YMg2Si2 (space group P-3m1) / DFT-r2SCAN / shear modulus: 34 GPa / elastic modulus (E): 86 GPa
TmCo6Si4 (space group #187) / DFT-r2SCAN / shear modulus: 120 GPa / elastic modulus (E): 299 GPa
Cu2VO3(AsO4) (space group #8) / r2SCAN+U / incompressibility: 100 GPa
Sc3SbS (space group #15), (24-1) face / DFT-r2SCAN / work function: 3.5 eV
Sr5Mn5O13 (space group #83) / DFT-r2SCAN / elongation of the crystal's equilibrium form: 1.14 / flatness of the Wulff polyhedron: 1 / dominant facet family's share of the equilibrium crystal shape (ECS) area: 35 % / area-weighted mean surface energy from the Wulff construction: 1.23 J/m2 / formation energy at a particle size of 5 nm: -2.511 eV atom⁻¹ / Wadell sphericity of the Wulff polyhedron: 0.94
KCuO (space group I4/mmm) / DFT-HSE06 / calculated E_g (direct): 2.95 eV
Sr3PbI8 (space group #2) / DFT-HSE06 / calculated E_g (direct): 3.81 eV / calculated band-gap energy (incl. SOC): 2.89 eV
Sr2LaGaO5 (space group Ima2) / DFT-HSE06 / calculated E_g (direct): 5.22 eV / calculated band-gap energy (incl. SOC): 5.21 eV / density: 5.80 g/cm3 / ΔE vs. competing phases: 20 meV/atom
ThUC2 (space group #166) / DFT-r2SCAN / density: 12.15 g/cm3 / ΔE vs. competing phases: -17 meV/atom / atomization energy per atom: 7.02 eV atom⁻¹ / D(E_F): 0.46 per eV per atom
CuScSe2 (space group P3m1) / DFT-r2SCAN / volume: 21 Å³ per atom
TaSi15B8P8 (space group C2), (110) surface / DFT-r2SCAN / surface energy γ: 1.6 J/m2
Al31Ge16AsTe16 (space group #3) / DFT-r2SCAN / formation enthalpy: -0.2 eV atom⁻¹